First-principles data

Task: estimate the PET-OMAD-S (machine-learned potential) result for 2H-Ag (shear strain of +1.5% between the [11-20] and [0001] directions).
Answer: wavenumber of the lowest-lying optical phonon at the Brillouin zone centre (negative if imaginary) 71.68 cm⁻¹

Task: estimate the HSE06 hybrid DFT result for Hf2S (P63/mmc) (ε = +2.4% along [11-20], all other strain components zero).
Answer: calculated energy gap 0.0 eV

Task: estimate the HSE06+BSE result for Mg2NBr (R-3m).
Answer: BSE refractive index at 589 nm 2.398

Task: estimate the MACE-MPA-0 (machine-learned potential) result for CuNiTiMg (F-43m).
Answer: bulk modulus B0 106 GPa